compound	case	functional	remark	isotropic ⁹¹Zr hyperfine coupling a [MHz]
monoclinic ZrO$_{2}$	C dopant on an O site neighboring a Sr dopant on a Zr site, charge +1, spin 1/2, on the O site with 3 Zr at a mean 2.09 Å, about C1 symmetry, nucleus: Zr with 7 O at 2.02 to 2.42 Å and 1 C at 2.77 Å, 2.77 Å from the atom with the most spin	PBEsol on HSE06 geometries	this charge is never the stable one; the isotropic part is numerically unsure by about 3 MHz; the isotropic part lacks core polarization	3.78